LaF3(0001), reaction La* + 3 F* + 2 CH3OH(g) → La vacancy + LaF(OCH3)2(g) + 2 HF(g) at a top La atom (originally bonded to 9 F), 1.33 nm² cell
functional: ωB97M-V//r2SCAN+rVV10
remark: r2SCAN+rVV10 missed its lab check on which materials etch
net reaction energy per atom removed: 7.79 eV

fluorinated β-Ga2O3(010), with 11.6 F per nm², reaction Ga* + 3 F* + 2 Zn(C2H5)2(g) → Ga vacancy + GaF(C2H5)2(g) + 2 ZnF(C2H5)(g) at a top Ga atom (originally bonded to 3 F and 2 O), 1.37 nm² cell
functional: ωB97M-V//r2SCAN+rVV10
remark: r2SCAN+rVV10 missed its lab check on which materials etch; the surface is metastable, as it has a lower form
net reaction energy per atom removed: 4.01 eV

bulk HfF4 crystal (C2/c), etch reaction HfF4(s) + 2 PMe3(g) → HfF4(PMe3)2(g)
functional: r2SCAN+rVV10
net reaction energy per atom removed: 0.95 eV

bare wurtzite ZnO(10-10), reaction Zn* + 2 HCl(g) + TMEDA(g) → Zn vacancy holding 2 H + ZnCl2(TMEDA)(g) (TMEDA = tetramethylethylenediamine) at a top Zn atom (originally bonded to 3 O), 1.34 nm² cell
functional: r2SCAN+rVV10
remark: not checked against measurements
net reaction energy per atom removed: -3.09 eV

fivefold-coordinated site on GaF3(01-12), reaction Ga* + 3 F* + 3 Al(CH3)3(g) → Ga vacancy + Ga(CH3)3(g) + 3 AlF(CH3)2(g) at a top Ga atom (originally bonded to 5 F), 2.01 nm² cell
functional: HSE06-D3(BJ)//r2SCAN+rVV10
remark: r2SCAN+rVV10 missed its lab check on which materials etch
net reaction energy per atom removed: 0.81 eV

five-coordinate site of α-AlF3(01-12), reaction Al* + 3 F* + THF(g) → Al vacancy + AlF3(THF)(g) at a top Al atom (originally bonded to 5 F), 1.92 nm² cell
functional: ωB97M-V//r2SCAN+rVV10
remark: not checked against measurements
net reaction energy per atom removed: 3.72 eV

fluorinated α-Al2O3(0001), with 15.3 F per nm², reaction Al* + 3 F* + 2 HNMe2(g) → Al vacancy + AlF(NMe2)2(g) + 2 HF(g) at a top Al atom (originally bonded to 3 O and 3 F), 1.37 nm² cell
functional: RPBE//r2SCAN+rVV10
remark: r2SCAN+rVV10 missed its lab check on which materials etch
net reaction energy per atom removed: 4.55 eV

Cl-covered monoclinic HfO2(-111), 9.2 Cl atoms/nm², reaction Hf* + 4 Cl* + 3 Hhfac(g) → Hf vacancy + HfCl(hfac)3(g) + 3 HCl(g) at a top Hf atom (originally bonded to 4 O and 3 Cl), 1.31 nm² cell
functional: HSE06-D3(BJ)//r2SCAN+rVV10
remark: r2SCAN+rVV10 missed its lab check on which materials etch; includes the strain of a crowded layer; may include a rearrangement of the surface
net reaction energy per atom removed: 1.11 eV

bulk NiCl2 crystal (R-3m), etch reaction NiCl2(s) + NH3(g) → NiCl2(NH3)(g)
functional: ωB97M-V//r2SCAN+rVV10
remark: only r2SCAN+rVV10 has a lab check's verdict
net reaction energy per atom removed: 1.33 eV

bulk ZnF2 (P42/mnm), etch reaction ZnF2(s) + PMe3(g) → ZnF2(PMe3)(g)
functional: r2SCAN+rVV10
net reaction energy per atom removed: 1.72 eV

fluorinated m-ZrO2(-111), F areal density 18.0 × 10¹⁴ cm⁻², reaction Zr* + 4 F* + 3 Sn(acac)2(g) → Zr vacancy + ZrF(acac)3(g) + 3 SnF(acac)(g) at a top Zr atom (originally bonded to already come out onto the surface, 6.4 Å from its site, and has 6 F), in a rebuilt form of the surface, 1.33 nm² cell
functional: HSE06-D3(BJ)//r2SCAN+rVV10
remark: r2SCAN+rVV10 missed its lab check on which materials etch; the surface has many rebuilt forms, and lower ones may exist; the surface is metastable, as it has a lower form
net reaction energy per atom removed: 1.63 eV

β-ZrF4 (100) surface, reaction Zr* + 4 F* + SiH4(g) → Zr vacancy + ZrHF3(g) + SiH3F(g) at a top Zr atom (originally bonded to 6 F), 1.54 nm² cell
functional: rev-vdW-DF2//r2SCAN+rVV10
remark: r2SCAN+rVV10 missed its lab check on which materials etch
net reaction energy per atom removed: 3.67 eV

a-HfF4, reaction Hf* + 4 F* + Si(CH3)3(OCH3)(g) → Hf vacancy + HfF3(OCH3)(g) + SiF(CH3)3(g) at a top Hf atom (originally bonded to 6 F), 1.39 nm² cell
functional: RPBE//r2SCAN+rVV10
remark: r2SCAN+rVV10 missed its lab check on which materials etch; one site of one small amorphous model
net reaction energy per atom removed: 0.51 eV

bulk MgCl2 crystal (R-3m), etch reaction MgCl2(s) + HBr(g) → MgClBr(g) + HCl(g)
functional: HSE06-D3(BJ)//r2SCAN+rVV10
remark: only r2SCAN+rVV10 has a lab check's verdict
net reaction energy per atom removed: 2.68 eV

bulk CuCl2 crystal (C2/m), etch reaction CuCl2(s) + pyridine(g) → CuCl2(py)(g) (py = pyridine)
functional: rev-vdW-DF2//r2SCAN+rVV10
remark: only r2SCAN+rVV10 has a lab check's verdict
net reaction energy per atom removed: 0.35 eV

a-HfOF2, reaction Hf* + 4 F* + 2 SiBr4(g) → Hf vacancy + HfF2Br2(g) + 2 SiFBr3(g) at a top Hf atom (originally bonded to 6 F), 1.39 nm² cell
functional: rev-vdW-DF2//r2SCAN+rVV10
remark: r2SCAN+rVV10 missed its lab check on which materials etch; one site of one small amorphous model
net reaction energy per atom removed: 1.73 eV

adatom-bearing Cu(111), reaction Cu* + HBr(g) + PMe3(g) → CuBr(PMe3)(g) + 0.5 H2(g) at the added Cu atom (originally bonded to 3 Cu), 1.37 nm² cell
functional: RPBE//r2SCAN+rVV10
remark: not checked against measurements
net reaction energy per atom removed: -1.42 eV

bulk LaCl3 crystal (P63/m), etch reaction LaCl3(s) + 2 pyridine(g) → LaCl3(py)2(g) (py = pyridine)
functional: r2SCAN+rVV10
net reaction energy per atom removed: 1.03 eV

clean bixbyite In2O3(111), reaction In* + 3 Hacac(g) → In vacancy holding 3 H + In(acac)3(g) at a top In atom (originally bonded to 5 O), 1.78 nm² cell
functional: r2SCAN+rVV10
remark: this method missed its lab check on which materials etch
net reaction energy per atom removed: -1.12 eV

β-PbF2 (111) surface, reaction Pb* + 2 F* + Hhfac(g) → Pb vacancy + PbF(hfac)(g) + HF(g) at a top Pb atom (originally bonded to 7 F), 1.35 nm² cell
functional: rev-vdW-DF2//r2SCAN+rVV10
remark: r2SCAN+rVV10 missed its lab check on which materials etch; the vacancy's form may be peculiar to r2SCAN+rVV10
net reaction energy per atom removed: 2.90 eV

(001) surface of SnF4, reaction Sn* + 4 F* + CH3OH(g) → Sn vacancy + SnF3(OCH3)(g) + HF(g) at a top Sn atom (originally bonded to 6 F), 1.65 nm² cell
functional: ωB97M-V//r2SCAN+rVV10
remark: r2SCAN+rVV10 missed its lab check on which materials etch
net reaction energy per atom removed: 4.51 eV

bulk CaF2 (Fm-3m), etch reaction CaF2(s) + 2 NH3(g) → CaF2(NH3)2(g)
functional: RPBE//r2SCAN+rVV10
remark: only r2SCAN+rVV10 has a lab check's verdict
net reaction energy per atom removed: 1.75 eV

a-AlOF, reaction Al* + 3 F* + 2 Sn(acac)2(g) → Al vacancy + AlF(acac)2(g) + 2 SnF(acac)(g) at a top Al atom (originally bonded to 4 F and 2 O), in a rebuilt form of the surface, 1.39 nm² cell
functional: HSE06-D3(BJ)//r2SCAN+rVV10
remark: r2SCAN+rVV10 missed its lab check on which materials etch; one site of one small amorphous model
net reaction energy per atom removed: 3.72 eV

bulk InF3 crystal (R-3c), etch reaction InF3(s) + 3 H(Me2amd)(g) → In(Me2amd)3(g) + 3 HF(g) (Me2amd = N,N'-dimethylacetamidinate)
functional: rev-vdW-DF2//r2SCAN+rVV10
remark: only r2SCAN+rVV10 has a lab check's verdict
net reaction energy per atom removed: 2.45 eV

fluorinated anatase TiO2 (101) slab with 10.3 F atoms per square nanometre, reaction Ti* + 4 F* + Sn(acac)2(g) → Ti vacancy + TiF3(acac)(g) + SnF(acac)(g) at a top Ti atom (originally bonded to 4 O and 2 F), 1.16 nm² cell
functional: rev-vdW-DF2//r2SCAN+rVV10
remark: r2SCAN+rVV10 missed its lab check on which materials etch
net reaction energy per atom removed: 2.68 eV

(10-14) surface of CoCl2, reaction Co* + 2 Cl* + CH3OH(g) → Co vacancy + CoCl(OCH3)(g) + HCl(g) at a top Co atom (originally bonded to 5 Cl), 1.49 nm² cell
functional: r2SCAN+rVV10
remark: this method missed its lab check on which materials etch
net reaction energy per atom removed: 3.47 eV